First-principles data

r²SCAN + T-matrix and Boltzmann transport predicts that P on the Al site in corundum (aluminum oxide) (neutral defects, 1 × 10²⁰ cm⁻³, directionally averaged) (remark: this method missed its lab check) has a κ_lat at 300 K with the defects modeled as pure mass disorder of 39.4 W m-1 K-1 and a lattice thermal conductivity κ_L at 300 K including only the force-constant perturbation of the defect of 31.8 W m-1 K-1.
HSE06 (partly with r²SCAN force constants) + T-matrix and Boltzmann transport gives Zr on the In site in zinc-blende indium(III) arsenide [#216] (q = +1, n_def = 1 × 10²⁰ cm⁻³, no scattering by free carriers) (remark: the same calculation in r2SCAN missed its lab check on dopants that give free carriers; the defect's scattering is probably a little low) a κ_ph at 300 K for a 20 nm phonon-boundary scattering length of 2.92 W m-1 K-1, a κ_ph at 300 K for a 100 nm phonon-boundary scattering length of 5.99 W m-1 K-1 and a κ_ph at 300 K for a 1000 nm phonon-boundary scattering length of 11.2 W m-1 K-1.
PBEsol (partly with r²SCAN force constants) + T-matrix and Boltzmann transport gives K on C's site in 3C-SiC [F-43m] (charge +3, no free-carrier scattering, 1e20 defects/cm³) (remark: the same calculation in r2SCAN missed its lab check on dopants that give free carriers; the defect's scattering is probably a little low; may not be converged in the phonon mesh; from a small supercell, whose images affect the defect strongly) a lattice thermal conductivity κ_L at 300 K including only the force-constant perturbation of the defect of 192 W m-1 K-1.
HSE06 (partly with r²SCAN force constants) + T-matrix and Boltzmann transport gives Sb on the Sn site in rutile stannic oxide [#136] (direction-averaged, q = +1, n_def = 1e20 cm⁻³, carrier-phonon scattering not included) (remark: the same calculation in r2SCAN missed its lab check on dopants that give free carriers; the defect's scattering is probably a little low) a lattice thermal conductivity κ_L at 300 K including only the force-constant perturbation of the defect of 45.6 W m-1 K-1.
PBEsol (partly with r²SCAN force constants) + T-matrix and Boltzmann transport gives Ir on the Al site in 2H-aluminum nitride (direction-averaged, q = +2, n_def = 1e20 cm⁻³, carrier-phonon scattering not included) (remark: the same calculation in r2SCAN missed its lab check on dopants that give free carriers; the defect's scattering is probably a little low; from a small supercell, whose images affect the defect strongly) a κ_ph at 300 K for a 20 nm phonon-boundary scattering length of 25.8 W m-1 K-1, a κ_ph at 300 K for a 100 nm phonon-boundary scattering length of 48.7 W m-1 K-1 and a κ_ph at 300 K for a 1000 nm phonon-boundary scattering length of 67.4 W m-1 K-1.
r²SCAN + T-matrix and Boltzmann transport predicts that P on Si's site in zinc-blende GeSi [F-43m] (ordered model, charge +1, no free-carrier scattering, 1e20 defects/cm³) (remark: this method missed its lab check on dopants that give free carriers; the real, disordered material conducts heat much less well) has a κ_ph at 300 K for a 20 nm phonon-boundary scattering length of 9.95 W m-1 K-1, a κ_ph at 300 K for a 100 nm phonon-boundary scattering length of 27.1 W m-1 K-1 and a κ_ph at 300 K for a 1000 nm phonon-boundary scattering length of 65.4 W m-1 K-1.
r²SCAN + T-matrix and Boltzmann transport predicts that the nitrogen monovacancy (V_N) in beta-silicon nitride (N(6h) site, q = +1, phonon-electron scattering neglected, directionally averaged) (remark: this method missed its lab check on dopants that give free carriers; the defect's scattering is probably a little low; this method makes the pure crystal's conductivity far too high; a lower structure may have been missed; this charge state may not be the stable one) has a lattice heat conductivity for 1 × 10¹⁷ defects per cubic centimetre at 300 K of 204 W m-1 K-1, a lattice thermal conductivity at 300 K for a defect concentration of 1 × 10¹⁸ cm⁻³ of 199 W m-1 K-1, a lattice thermal conductivity (LTC) with 1 × 10^19 defects/cm^3 at T = 300 K of 166 W m-1 K-1, a lattice thermal conductivity at 300 K for a defect concentration of 1 × 10²⁰ cm⁻³ of 88.3 W m-1 K-1 and a κ_ph (T = 300 K, n_def = 1 × 10²¹ cm⁻³) of 33.7 W m-1 K-1.
PBEsol (partly with r²SCAN force constants) + T-matrix and Boltzmann transport gives Ge on the Ga site in alpha-gallium(III) nitride (q = +1, n_def = 1 × 10²⁰ cm⁻³, no scattering by free carriers) (remark: the same calculation in r2SCAN missed its lab check on dopants that give free carriers; the defect's scattering is probably a little low) a 300 K lattice thermal conductivity k_⊥c of 203 W m-1 K-1 and a lattice thermal conductivity along the c axis at 300 K of 198 W m-1 K-1.
r²SCAN + T-matrix and Boltzmann transport gives P on the O site in wurtzite zinc(II) oxide [#186] (charge-neutral paramagnetic centers with 1 unpaired electron, N_def = 1×10^20 cm^-3) (remark: this method missed its lab check; leaves out scattering by the defect's spin or reorientation; the change in the bonds probably reaches beyond the atoms calculated) a 300 K lattice thermal conductivity k_⊥c of 27.3 W m-1 K-1 and a lattice thermal conductivity along the c axis at 300 K of 31.1 W m-1 K-1.
HSE06 (partly with r²SCAN force constants) + T-matrix and Boltzmann transport gives Nb on C's site in C [Fd-3m] (charge -1, 2 unpaired electrons, no free-carrier scattering) (remark: the same calculation in r2SCAN missed its lab check on dopants that give free carriers; leaves out scattering by the defect's spin or reorientation; rough, as it's largely extrapolated to long waves; from a small supercell, whose images affect the defect strongly) a κ_ph (T = 300 K, n_def = 1 × 10²¹ cm⁻³) of 123 W m-1 K-1.
HSE06 (partly with r²SCAN force constants) + T-matrix and Boltzmann transport gives As on the Hf site in monoclinic hafnia (charge state -1, free-carrier scattering neglected, defect concentration 1×10²⁰ cm⁻³, lattice parameters a < b < c) (remark: the same calculation in r2SCAN missed its lab check on dopants that give free carriers; the defect's scattering is probably a little low; the host's anharmonic force constants fit less well than usual) a lattice thermal conductivity κ_lat in the [100] direction at 300 K of 12.0 W m-1 K-1, a lattice thermal conductivity along the b axis at 300 K of 12.8 W m-1 K-1 and a κ_lat normal to the ab plane at 300 K of 10.3 W m-1 K-1.
PBEsol (partly with r²SCAN force constants) + T-matrix and Boltzmann transport predicts that C on the As site in zinc-blende aluminum arsenide [#216] (-1 charge state, excluding phonon scattering by free carriers) (remark: the same calculation in r2SCAN missed its lab check on dopants that give free carriers; the defect's scattering is probably a little low) has a lattice heat conductivity for 1 × 10¹⁷ defects per cubic centimetre at 300 K of 70.4 W m-1 K-1, a lattice thermal conductivity at 300 K for a defect concentration of 1 × 10¹⁸ cm⁻³ of 69.5 W m-1 K-1, a lattice thermal conductivity (LTC) with 1 × 10^19 defects/cm^3 at T = 300 K of 62.5 W m-1 K-1, a lattice thermal conductivity at 300 K for a defect concentration of 1 × 10²⁰ cm⁻³ of 38.6 W m-1 K-1 and a κ_ph (T = 300 K, n_def = 1 × 10²¹ cm⁻³) of 15.1 W m-1 K-1.
PBEsol (partly with r²SCAN force constants) + T-matrix and Boltzmann transport predicts that Sn on the Ge site in rutile germania [#136] (N_defect = 1E+20 cm-3, zero defect charge) (remark: the same calculation in r2SCAN missed its lab check) has a 300 K lattice thermal conductivity k_⊥c of 32.2 W m-1 K-1 and a lattice thermal conductivity along the c axis at 300 K of 52.8 W m-1 K-1.
HSE06 (partly with r²SCAN force constants) + T-matrix and Boltzmann transport gives B on the Mg site in magnesia [#225] (defect charge -1, B in a relaxed off-site position, scattering by free carriers excluded, 1e20 defects per cm³) (remark: the same calculation in r2SCAN missed its lab check on dopants that give free carriers; the defect's scattering is probably a little low) a lattice thermal conductivity κ_L at 300 K including only the force-constant perturbation of the defect of 36.5 W m-1 K-1.
PBEsol (partly with r²SCAN force constants) + T-matrix and Boltzmann transport predicts that N on the O site in wurtzite beryllia [#186] (direction-averaged, q = -1, n_def = 1e20 cm⁻³, carrier-phonon scattering not included) (remark: the same calculation in r2SCAN missed its lab check on dopants that give free carriers; the defect's scattering is probably a little low; the change in the bonds probably reaches beyond the atoms calculated) has a κ_ph at 300 K for a 20 nm phonon-boundary scattering length of 52.7 W m-1 K-1, a κ_ph at 300 K for a 100 nm phonon-boundary scattering length of 141 W m-1 K-1 and a κ_ph at 300 K for a 1000 nm phonon-boundary scattering length of 258 W m-1 K-1.
HSE06 (partly with r²SCAN force constants) + T-matrix and Boltzmann transport gives Te on the Sb site in zinc-blende aluminum antimonide (q = +1, n_def = 1 × 10²⁰ cm⁻³, no scattering by free carriers) (remark: the same calculation in r2SCAN missed its lab check on dopants that give free carriers; the defect's scattering is probably a little low) a κ_ph at 300 K for a 20 nm phonon-boundary scattering length of 5.96 W m-1 K-1, a κ_ph at 300 K for a 100 nm phonon-boundary scattering length of 16.8 W m-1 K-1 and a κ_ph at 300 K for a 1000 nm phonon-boundary scattering length of 39.3 W m-1 K-1.
PBEsol (partly with r²SCAN force constants) + T-matrix and Boltzmann transport gives Mg on the In site in bixbyite indium(III) oxide [#206] (In position of site symmetry C2, defect charge -1, defect density 1E20/cm³, electron-phonon scattering not included) (remark: the same calculation in r2SCAN missed its lab check on dopants that give free carriers) a κ_lat at 300 K with the defects modeled as pure mass disorder of 12.3 W m-1 K-1.
HSE06 (partly with r²SCAN force constants) + T-matrix and Boltzmann transport gives Mn on the Ga site in zinc-blende gallium(III) arsenide (defect density 1e20 cm-3, -1 charge state, 5 unpaired spins, electron-phonon scattering not included) (remark: the same calculation in r2SCAN missed its lab check on dopants that give free carriers; the defect's scattering is probably a little low; leaves out scattering by the defect's spin or reorientation) a κ_ph at 300 K for a 20 nm phonon-boundary scattering length of 6.39 W m-1 K-1, a κ_ph at 300 K for a 100 nm phonon-boundary scattering length of 13.1 W m-1 K-1 and a κ_ph at 300 K for a 1000 nm phonon-boundary scattering length of 23.2 W m-1 K-1.
HSE06 (partly with r²SCAN force constants) + T-matrix and Boltzmann transport predicts that an interstitial H atom in wurtzite indium(III) nitride (direction-averaged, defect charge +1, carrier-phonon scattering not included) (remark: the same calculation in r2SCAN missed its lab check on dopants that give free carriers; the defect's scattering is probably a little low; from a small supercell, whose images affect the defect strongly; rough, as an atom is too loosely held to be harmonic) has a lattice heat conductivity for 1 × 10¹⁷ defects per cubic centimetre at 300 K of 132 W m-1 K-1, a lattice thermal conductivity at 300 K for a defect concentration of 1 × 10¹⁸ cm⁻³ of 130 W m-1 K-1, a lattice thermal conductivity (LTC) with 1 × 10^19 defects/cm^3 at T = 300 K of 116 W m-1 K-1, a lattice thermal conductivity at 300 K for a defect concentration of 1 × 10²⁰ cm⁻³ of 68.5 W m-1 K-1 and a κ_ph (T = 300 K, n_def = 1 × 10²¹ cm⁻³) of 26.4 W m-1 K-1.
PBEsol (partly with r²SCAN force constants) + T-matrix and Boltzmann transport gives Hf on the Ga site in indium gallium zinc oxide [#160] (ordered structure, charge state +1, phonon-carrier scattering neglected, defect concentration 1×10²⁰ cm⁻³, directionally averaged) (remark: the same calculation in r2SCAN missed its lab check on dopants that give free carriers; the real, disordered material conducts heat much less well) a κ_lat at 300 K with the defects modeled as pure mass disorder of 20.4 W m-1 K-1.
HSE06 (partly with r²SCAN force constants) + T-matrix and Boltzmann transport predicts that C on Si's site in diamond cubic Si [Fd-3m] (neutral, 1e20 defects/cm³) (remark: the same calculation in r2SCAN missed its lab check) has a κ_lat at 300 K with the defects modeled as pure mass disorder of 155 W m-1 K-1 and a lattice thermal conductivity κ_L at 300 K including only the force-constant perturbation of the defect of 133 W m-1 K-1.
PBEsol (partly with r²SCAN force constants) + T-matrix and Boltzmann transport gives C on N's site in BN [F-43m] (charge -1, no free-carrier scattering, 1e20 defects/cm³) (remark: the same calculation in r2SCAN missed its lab check on dopants that give free carriers) a κ_lat at 300 K with the defects modeled as pure mass disorder of 861 W m-1 K-1.
HSE06 (partly with r²SCAN force constants) + T-matrix and Boltzmann transport gives an interstitial Li atom in monoclinic gallium(III) oxide (1E20 defects/cm3, charge +1 each, free-carrier scattering off, lattice constants b < c < a) (remark: the same calculation in r2SCAN missed its lab check on dopants that give free carriers; the defect's scattering is probably a little low) a lattice thermal conductivity κ_lat in the [100] direction at 300 K of 11.1 W m-1 K-1, a lattice thermal conductivity along the b axis at 300 K of 17.5 W m-1 K-1 and a κ_lat normal to the ab plane at 300 K of 14.9 W m-1 K-1.